First-principles data

[LDA] CdGeBi2 (I-42d): calculated VBM–CBM gap = 0.00 eV
[PBEsol] HfZrGeO₆ (P3m1): E_f = -2.73 eV atom⁻¹
[PBEsol] ilmenite-type magnesium metastannate (R-3), -1.5% (0001) biaxial strain (remark: doubtful): hole conductivity effective mass (directional harmonic mean) = 1.727 mₑ
[PBE] CsCl-type PdIn, -3% strain applied along the [110] axis: average volume per atom = 18.0 Å³ per atom
[rev-vdW-DF2] Ge2Ga2O5 (P-3m1), at 1.5 GPa: electron band mass = 0.95 mₑ
[PBE] PbGe₉ (R3m): average DOS within approximately ±0.2 eV of the Fermi level = 0.098 states/eV per atom
[GW (G₀W₀@PBE)] SnGeO4 (Cmmm), +1.5% shear strain between [100] and [001]: calculated Eg (direct) = 2.659 eV
[r2SCAN] WTiSi₂ (Pmc2₁): a-axis lattice constant = 3.906 Å, cell parameter along the b axis = 4.830 Å, lattice constant c = 6.061 Å, density = 8.360 g cm⁻³, mean nearest-neighbour distance = 2.481 Å, shortest bond length from W to its first coordination sphere = 2.516 Å